Computed values

Formula	Case	Functional	Remark	Result
amorphous InGaZnO4 with a low mass density of 5.24 g cm⁻³	mean spectrum of 64 random O atoms, undefected, smeared by 1 eV, with the energy correction that puts the ZnO peak at its measured position	r2SCAN with a full core hole	such values missed their lab check; a learned potential made the glass	O K-edge absorption onset at a cross section of 0.25 Mb 532.01 eV; O K-edge XAS centroid (528–548 eV) 538.52 eV; X-ray energy at which the O K-edge absorption has its only peak 534.4 eV
glassy Ga2O3	O atom (of a hydroxyl; neighbours Ga at 1.85 Å (which has 4 O), Ga at 1.93 Å (5 O); H at 1.021 Å; 1.02 Å from the defect) at interstitial H (charge +1; as a hydroxyl; nearest metals Ga at 2.3 Å, Ga at 2.3 Å, Ga at 2.5 Å, Ga at 2.5 Å and Ga at 3.1 Å), spectrum broadened by 1 eV, photon energies calibrated using the experimental ZnO peak	r2SCAN with a full core hole	such values missed their lab check; a learned potential made the glass	O K-edge absorption onset at a cross section of 0.25 Mb 533.59 eV; O K-edge XAS centroid (528–548 eV) 540.16 eV; O K-edge XAS peak position (1st of 4 peaks) 534.7 eV; absorption peak position E_peak at the O K edge (peak 2 of 4) 539.4 eV; energy of the 3rd of 4 absorption maxima at the oxygen K edge 541.0 eV; energy of the 4th of 4 peaks in the oxygen K-edge X-ray absorption spectrum 545.5 eV
amorphous Ga-Zn-O with Ga:Zn = 1:2	O atom (of a hydroxyl; neighbours Ga at 1.88 Å (which has 4 O), Zn at 1.96 Å (4 O); H at 0.993 Å; 0.99 Å from the defect) at interstitial H (charge +1; as a hydroxyl; nearest metals Zn at 2.4 Å, Ga at 2.4 Å, Zn at 2.5 Å, Zn at 2.7 Å and Ga at 2.9 Å), spectrum broadened by 1 eV, photon energies calibrated using the experimental ZnO peak	r2SCAN with half a core hole	such values missed their lab check; a learned potential made the glass	O K-edge absorption onset at a cross section of 0.25 Mb 534.01 eV; O K-edge XAS centroid (528–548 eV) 540.56 eV; O K-edge XAS peak position (1st of 3 peaks) 535.8 eV; absorption peak position E_peak at the O K edge (peak 2 of 3) 539.1 eV; energy of the 3rd of 3 absorption maxima at the oxygen K edge 541.0 eV
In-Ga-Zn oxide (amorphous, 2:3:1 metal atomic ratio)	O atom (neighbours Ga at 1.83 Å (which has 4 O), Ga at 1.84 Å (4 O), Zn at 2.06 Å (4 O)), sample 1, generated by quenching, no defect introduced, smeared by 1 eV, energy axis anchored to the peak position measured for ZnO	r2SCAN with half a core hole	such values missed their lab check; a learned potential made the glass	O K-edge absorption onset at a cross section of 0.25 Mb 532.93 eV; O K-edge XAS centroid (528–548 eV) 538.95 eV; O K-edge XAS peak position (1st of 2 peaks) 535.6 eV; absorption peak position E_peak at the O K edge (peak 2 of 2) 538.1 eV
In-Ga-Zn oxide (amorphous, 1:4:1 metal atomic ratio)	O atom (of a hydroxyl; neighbours Ga at 2.03 Å (which has 5 O), In at 2.22 Å (6 O), In at 2.23 Å (5 O); H at 0.963 Å; 0.96 Å from the defect) at interstitial H (charge +1; as a hydroxyl; nearest metals Zn at 2.4 Å, Ga at 2.5 Å, Ga at 2.5 Å, In at 2.7 Å and In at 2.8 Å), spectrum broadened by 1 eV, photon energies calibrated using the experimental ZnO peak	LAK with a full core hole on r2SCAN geometries	such values missed their lab check; a learned potential made the glass	O K-edge absorption onset at a cross section of 0.25 Mb 533.78 eV; O K-edge XAS centroid (528–548 eV) 539.82 eV; O K-edge XAS peak position (1st of 2 peaks) 535.2 eV; absorption peak position E_peak at the O K edge (peak 2 of 2) 543.7 eV
amorphous In-Zn oxide (In:Zn = 1:1)	O atom (neighbours Zn at 1.97 Å (which has 4 O), Zn at 2.02 Å (4 O), In at 2.15 Å (5 O), In at 2.32 Å (5 O)), defect-free, quenched sample 5, 1 eV broadening, energy scale calibrated to ZnO's measured peak	LAK with a full core hole on r2SCAN geometries	such values missed their lab check; a learned potential made the glass	O K-edge absorption onset at a cross section of 0.25 Mb 531.67 eV; O K-edge XAS centroid (528–548 eV) 538.02 eV; O K-edge XAS peak position (1st of 3 peaks) 533.2 eV; absorption peak position E_peak at the O K edge (peak 2 of 3) 537.5 eV; energy of the 3rd of 3 absorption maxima at the oxygen K edge 542.0 eV
In-Ga-Zn oxide (amorphous, 1:1:2 metal atomic ratio)	O atom (neighbours Ga at 1.83 Å (which has 4 O), Ga at 1.85 Å (4 O), Zn at 2.14 Å (4 O); 3.19 Å from the defect) at an O vacancy (charge 0; the missing O was bonded to 1 In and 2 Zn; nearest metals Zn at 1.9 Å, Zn at 2.0 Å, Ga at 2.7 Å, In at 2.7 Å and Zn at 3.5 Å), spectrum broadened by 1 eV, photon energies calibrated using the experimental ZnO peak	r2SCAN with a full core hole	such values missed their lab check; a learned potential made the glass	O K-edge absorption onset at a cross section of 0.25 Mb 532.17 eV; O K-edge XAS centroid (528–548 eV) 538.54 eV; O K-edge XAS peak position (1st of 3 peaks) 534.6 eV; absorption peak position E_peak at the O K edge (peak 2 of 3) 539.2 eV; energy of the 3rd of 3 absorption maxima at the oxygen K edge 542.7 eV
In-Ga-Zn oxide (amorphous, 3:2:1 metal atomic ratio)	O atom (neighbours Ga at 1.93 Å (which has 5 O), Ga at 1.95 Å (5 O), In at 2.27 Å (6 O), In at 2.47 Å (6 O)), sample 7, generated by quenching, no defect introduced, smeared by 1 eV, energy axis anchored to the peak position measured for ZnO	r2SCAN with half a core hole	such values missed their lab check; a learned potential made the glass	O K-edge absorption onset at a cross section of 0.25 Mb 531.69 eV; O K-edge XAS centroid (528–548 eV) 538.88 eV; O K-edge XAS peak position (1st of 3 peaks) 533.6 eV; absorption peak position E_peak at the O K edge (peak 2 of 3) 538.1 eV; energy of the 3rd of 3 absorption maxima at the oxygen K edge 542.0 eV